Calculated properties

When KYSSe in R3m is calculated with HISS, the second-order elastic constant C13 is 22.65 GPa, the second-order elastic constant C33 is 71.55 GPa, the second-order elastic constant C44 is 25.80 GPa, the ν_H is 0.233, the polycrystalline P-wave velocity is 4.736 km s⁻¹ and the isotropic aggregate V_S is 2.795 km s⁻¹.

We ran PBEsol on NiIr2 in P-3m1 and found that its second-order elastic constant C13 is 175.5 GPa, its second-order elastic constant C33 is 594.8 GPa, its second-order elastic constant C44 is 157.8 GPa, its ν_H is 0.270, its polycrystalline P-wave velocity is 5.527 km s⁻¹ and its isotropic aggregate V_S is 3.103 km s⁻¹.

When Mg2LaCdP3 in P6_3/mmc is calculated with HSE06, the second-order elastic constant C13 is 30.99 GPa, the second-order elastic constant C33 is 109.3 GPa, the second-order elastic constant C44 is 29.72 GPa, the ν_H is 0.262, the polycrystalline P-wave velocity is 5.442 km s⁻¹ and the isotropic aggregate V_S is 3.091 km s⁻¹.

When Cu2CaGeSe4 in I-42m is calculated with PBEsol, the second-order elastic constant C13 is 51.02 GPa, the second-order elastic constant C33 is 50.11 GPa, the second-order elastic constant C44 is 9.17 GPa, the ν_H is 0.418, the polycrystalline P-wave velocity is 3.724 km s⁻¹ and the isotropic aggregate V_S is 1.397 km s⁻¹.

When Ba3In2O5Se in P4/mmm is calculated with HSE12s, the second-order elastic constant C13 is 46.93 GPa, the second-order elastic constant C33 is 97.48 GPa, the second-order elastic constant C44 is 31.46 GPa, the ν_H is 0.299, the polycrystalline P-wave velocity is 4.583 km s⁻¹ and the isotropic aggregate V_S is 2.452 km s⁻¹.

We ran rVV10 on Ge2Bi2STe4 in R3m and found that its second-order elastic constant C13 is 20.15 GPa, its second-order elastic constant C33 is 43.57 GPa, its second-order elastic constant C44 is 6.76 GPa and its ν_H is 0.363.

We ran HSE06 on MoPt2Ag in P4/mmm and found that its second-order elastic constant C13 is 150.5 GPa, its second-order elastic constant C33 is 275.8 GPa, its second-order elastic constant C44 is 92.48 GPa, its ν_H is 0.303, its polycrystalline P-wave velocity is 4.529 km s⁻¹ and its isotropic aggregate V_S is 2.406 km s⁻¹.

When Ca2MgS3 in P-3m1 is calculated with r2SCAN, the second-order elastic constant C13 is 39.47 GPa, the second-order elastic constant C33 is 124.2 GPa, the second-order elastic constant C44 is 47.94 GPa, the ν_H is 0.233, the polycrystalline P-wave velocity is 6.908 km s⁻¹ and the isotropic aggregate V_S is 4.076 km s⁻¹.

We ran HSE06 on Ba4MgTe5 in R-3m and found that its second-order elastic constant C13 is 24.51 GPa, its second-order elastic constant C33 is 52.70 GPa, its second-order elastic constant C44 is 22.99 GPa, its ν_H is 0.304, its polycrystalline P-wave velocity is 3.227 km s⁻¹ and its isotropic aggregate V_S is 1.712 km s⁻¹.

We ran PBEsol on MgCdSi2As4 in I-4 and found that its second-order elastic constant C13 is 53.61 GPa, its second-order elastic constant C33 is 78.58 GPa, its second-order elastic constant C44 is 41.36 GPa, its ν_H is 0.303, its polycrystalline P-wave velocity is 4.908 km s⁻¹ and its isotropic aggregate V_S is 2.609 km s⁻¹.

We ran PBEsol on CsGaC2S6 in R-3 and found that its second-order elastic constant C13 is 14.55 GPa, its second-order elastic constant C33 is 39.05 GPa, its second-order elastic constant C44 is 5.33 GPa, its ν_H is 0.307, its polycrystalline P-wave velocity is 3.821 km s⁻¹ and its isotropic aggregate V_S is 2.015 km s⁻¹.

When Sc2HfCu in P4/mmm is calculated with BEEF-vdW, the second-order elastic constant C13 is 59.39 GPa, the second-order elastic constant C33 is 110.9 GPa, the second-order elastic constant C44 is 52.12 GPa, the ν_H is 0.282, the polycrystalline P-wave velocity is 4.411 km s⁻¹ and the isotropic aggregate V_S is 2.432 km s⁻¹.